Computed values

GGA-PBE predicts that Na2TaNbO6 (space group R3, #146) (+2% equibiaxial strain in (0001), other strain components zero) has a conduction-band effective mass of 0.80 m0.
rev-vdW-DF2 predicts that SbBN2 (space group P-6m2) has a heat of formation of 1.36 eV atom⁻¹.
RPBE predicts that Ta2MoC3 (space group P-3m1, #164) has a density of states N(E) averaged over approximately E_F ± 0.2 eV of 0.422 states/eV per atom.
HSE predicts that Ta3FeS6 (space group P6322, #182) has a calculated E_g of 0.00 eV. In the lab, it shows a band gap of 0 eV (metallic, no gap).
DFT-LDA predicts that MoAg (space group R-3m) has a density of states N(E) averaged over approximately E_F ± 0.2 eV of 0.719 states/eV per atom and a total energy with respect to the Cmmm structure of 18.33 meV per atom.
DFT-LDA gives CdAlS2Cl (space group P2/m, #10) (pressure: 4.5 GPa) a conduction-band effective mass of 0.27 m0.
GGA-PBEsol gives Hf2Ta3V2C7 (space group R3m, #160) (+2.4% equibiaxial strain in (0001), other strain components zero) an average distance from each atom to its closest neighbor of 2.217 Å, a shortest Hf–X distance (X in the first shell) of 2.264 Å and a maximum first-shell bond length around hafnium of 2.329 Å.
GGA-PBE predicts that a sheet of As2SeTe2 (on the lattice of Sb2SeTe2) has an electron affinity χ of 4.92 eV.